Calculated properties

[MACE-MPA-0 (machine-learned potential)] Au (gold) [Fm-3m, cubic], substitutional scandium dopant, 1 out of 27: substitutional energy = -2.47 eV
[HSE06] Y4RhNi3 [Pmm2, orthorhombic], iron at the nickel position (site 1 of 3), 1 out of 12 (remark: doubtful: it includes the strain energy of another functional's geometry): substitutional energy = 1.42 eV
[PET-OMAD-S (machine-learned potential)] CrB-type tungsten monoboride, rhenium at the tungsten position, 1 out of 14: substitutional energy = 0.57 eV
[PBEsol] alpha-silver gallate [R-3m, rhombohedral], gold at the gallium position, 1 out of 7: substitutional energy = 6.11 eV
[r²SCAN+D3(BJ)] BeP2 (beryllium diphosphide) [C2/c, monoclinic], aluminum at the beryllium position (site 1 of 2), 1 out of 8 (remark: doubtful: it includes the strain energy of another functional's geometry): substitutional energy = 0.83 eV
[LDA] Ni5SiAs [P4/mmm, tetragonal], germanium at the arsenic position, 1 out of 4 (remark: doubtful: it includes the strain energy of another functional's geometry): substitutional energy = 0.01 eV
[HSE06] SrPd3CuB [P6/mmm, hexagonal], silver at the palladium position, 1 out of 18 (remark: doubtful: it includes the strain energy of another functional's geometry): substitutional energy = 1.51 eV
[HSE06] Pt2AuTe3 [P-3m1, trigonal], sulfur at the tellurium position, 1 out of 18 (remark: doubtful: it includes the strain energy of another functional's geometry): substitutional energy = 0.11 eV
[r²SCAN+rVV10+SOC] Ta5Si3 [Fmmm], Pb substituting for Ta (11-fold site), 1 in 20 (remark: doubtful: it includes the strain energy of another functional's geometry): substitutional energy = 4.86 eV
[PBEsol] La2Zn3Al6 [P31m, trigonal], zirconium at the lanthanum position, 1 out of 6: substitutional energy = 1.24 eV
[r²SCAN] WMn2 [Fd-3m], Fe substituting for Mn, 1 in 16: substitutional energy = 0.20 eV
[HSE06+D3(BJ)] ordered Hf0.75Zr0.25S0.25Se1.75 [P3m1, trigonal], bismuth at the selenium position (site 7 of 7), 1 out of 21 (remark: doubtful: it includes the strain energy of another functional's geometry): substitutional energy = 3.24 eV
[PBEsol] ZrPd2Sb [P63/mmc, hexagonal], arsenic at the antimony position, 1 out of 8: substitutional energy = 0.23 eV
[SOGGA] Li2BaSiSSe3 [Cm, monoclinic], antimony at the selenium position (site 1 of 2), 1 out of 12: substitutional energy = 2.91 eV
[HSE06] TiPdGe [P31m], Ru substituting for Pd, 1 in 9: substitutional energy = 0.19 eV
[PBEsol+D3(BJ)] Sn5Ge5Si2 [P3m1, trigonal], lead at the germanium position (site 1 of 5), 1 out of 15 (remark: doubtful: it includes the strain energy of another functional's geometry): substitutional energy = 0.82 eV